DFT results

[HSE12] VNbCSn in P-6m2, (11-20) surface, 4.7 Å film (remark: doubtful: it includes the strain energy of another functional's geometry): surface energy σ = 2.01 J/m²
[mBEEF] RbAgHgTe2 in C2/m, no. 12, (100)-oriented surface, thickness t = 20.6 Å (remark: doubtful: it includes the strain energy of another functional's geometry): surface energy σ = 0.14 J/m²
[GGA-PBEsol] NbMo4 in I4/m, no. 87, (100)-oriented surface, thickness t = 7.1 Å: surface energy σ = 3.39 J/m²
[r2SCAN meta-GGA] Mn2PtNi9 in P-3m1, (0001) surface, 12.3 Å film (remark: doubtful: it includes the strain energy of another functional's geometry): surface energy σ = 2.09 J/m²
[GAM] Ge3Si2C in P3m1, no. 156, (11-20)-oriented surface, thickness t = 3.7 Å (remark: doubtful: it includes the strain energy of another functional's geometry): surface energy σ = 0.18 J/m²
[HSE06 hybrid DFT] Ta4WCr in P4/mmm, no. 123, (110)-oriented surface, thickness t = 9.0 Å (remark: doubtful: it includes the strain energy of another functional's geometry): surface energy σ = 2.81 J/m²
[optPBE-vdW] VW8Mo4 in R-3m, no. 166, (10-11)-oriented surface, thickness t = 11.4 Å (remark: doubtful: it includes the strain energy of another functional's geometry): surface energy σ = 3.51 J/m²
[r2SCAN meta-GGA] Zr4PtGa in I422, (100) surface, 13.3 Å film: surface energy σ = 1.98 J/m²
[GGA-PBEsol] MgCu2GeSe4 in I-42m, no. 121, (100)-oriented surface, thickness t = 14.3 Å: surface energy σ = 0.77 J/m²
[GAM] Fe2PtPd in P4/mmm, no. 123, (110)-oriented surface, thickness t = 9.5 Å (remark: doubtful: it includes the strain energy of another functional's geometry): surface energy σ = 1.81 J/m²
[HSE06 hybrid DFT] Ni2CuAl2 in R3m, (11-20) surface, 9.3 Å film (remark: doubtful: it includes the strain energy of another functional's geometry): surface energy σ = 1.60 J/m²
[HSE06 hybrid DFT] Rb2PdCl3I in Amm2, no. 38, (110)-oriented surface, thickness t = 8.2 Å: surface energy σ = 0.14 J/m²